Formula, Symmetry, Method, Result
AgAl₅, P3̄m1, DFT-r2SCAN, plasma frequency 8.63 eV; rms Fermi velocity 11.3 ×10⁵ m/s; resistivity times mean free path 8.04 ×10⁻¹⁶ Ω m²; lowest plasma frequency 7.66 eV; highest plasma frequency 9.08 eV; resistivity times mean free path along best axis 7.38 ×10⁻¹⁶ Ω m²
Sc₃MgFe₂, P4/mmm, DFT-r2SCAN, magnetic moment 0.00 μB per atom
CaScIn₄O₈, R3m, DFT-r2SCAN, "electrons per atom (filled shells, O 2p) 5.0; band centre from the Fermi level (filled shells, O 2p) -5.26 eV"
Ba4Cu3In, Pmm2, DFT-r2SCAN, formation energy -0.09 eV per atom
Zn4In2Ga5, C2/m, DFT-r2SCAN, formation energy 0.06 eV per atom
Ba₂TeS, R3̄m, r²SCAN+rVV10, field gradient Vzz (S) -0.78 ×10²¹ V/m²; field gradient's asymmetry (S) 0.00; quadrupole coupling size (S) 1.31 MHz; highest NQR line (S) 0.655 MHz
La₂YbS₄, I4̄2d, DFT-r2SCAN, energy above hull 15 meV/atom; cohesive energy 5.59 eV/atom; density 5.92 g/cm³; formation energy with spin-orbit coupling -2.479 eV/atom
ScFe3B4, Cmcm, DFT-r2SCAN, volume 8.9 Å³ per atom
Sc₂AgSn₃, C2/c, DFT-r2SCAN, "electrons per atom (filled shells, Sc 3d) 1.9; band centre from the Fermi level (filled shells, Sc 3d) -1.64 eV; electrons per atom (filled shells, Ag 4d) 9.8; band centre from the Fermi level (filled shells, Ag 4d) -5.09 eV; electrons per atom (filled shells, Sn 5s) 1.5; band centre from the Fermi level (filled shells, Sn 5s) -7.37 eV"
RbK₂AlSb₂, Ibam, r²SCAN+rVV10, field gradient Vzz (Sb) -16.1 ×10²¹ V/m²; field gradient's asymmetry (Sb) 0.38; quadrupole coupling size (Sb) 212 MHz; highest NQR line (Sb) 61.8 MHz
InCr(BO3)2, R-3, r²SCAN+U, bulk over shear modulus 2.00; longitudinal sound speed 8.06 km/s; transverse sound speed 4.42 km/s; mean sound speed 4.93 km/s; Debye temperature 691 K; minimum lattice thermal conductivity 2.1 W/(m K)
PbCl2-type stannous chloride, -, r²SCAN+rVV10 shifted to the HSE06 gap, refractive index at 589 nm (along a) 2.29; refractive index at 589 nm (along b) 2.35; refractive index at 589 nm (along c) 2.25
LaGaSe2, Pm, r²SCAN+rVV10 shifted to the HSE06 gap, refractive index at long wavelengths 3.34; electronic permittivity 11.2; refractive index at 589 nm 4.31; birefringence at long wavelengths 0.336; birefringence at 589 nm 0.746; onset of direct absorption at 1 per μm 1.72 eV
SrCaCuTe₃, Cmcm, r²SCAN+rVV10, mean Bader basin volume (Sr) 20.4 Å³; mean Bader basin volume (Ca) 14.1 Å³; mean Bader basin volume (Cu) 16.3 Å³; mean Bader basin volume (Te) 42.6 Å³
ZrIrPtCu, Pmmm, DFT-r2SCAN, "electrons per atom (filled shells, Cu 3d) 9.7; band centre from the Fermi level (filled shells, Cu 3d) -3.43 eV"
Rb2CuBr3Cl, Immm, r²SCAN+U+rVV10, "electrons per atom (filled shells, Rb 4p) 6.0; band centre from the Fermi level (filled shells, Rb 4p) -9.66 eV; electrons per atom (filled shells, Cu 3d) 9.5; band centre from the Fermi level (filled shells, Cu 3d) -3.40 eV; electrons per atom (filled shells, Br 4p) 5.6; band centre from the Fermi level (filled shells, Br 4p) -1.81 eV"